First-principles data

| compound | space group | functional | calculated bandgap energy [eV] |
|---|---|---|---|
| Mg3InAlS6 | R3m, no. 160 | evGW0@r²SCAN | 2.0 |